First-principles data

tetragonal AgSrSeBr (P4/nmm, #129) by PET-MAD-S 1.6 (machine-learned potential) => formation energy from the elements -1.47 eV per atom
monoclinic ordered InP0.375As0.625 (Pm, #6), Pm configuration, 42% heteroatomic pairs by hybrid DFT (HSE06) => theoretical energy gap 0.72 eV
trigonal Mo3WTaN5 (P3m1, #156) by PET-OMAD-S (machine-learned potential) (remark: without LO-TO splitting) => highest-frequency Γ mode without LO–TO splitting 545 cm^-1
TaZrTiSe6, two-dimensional structure by DFT-PBE (remark: doubtful) => mean density of states in a window of roughly ±0.2 eV centred on EF 0.465 states/eV per atom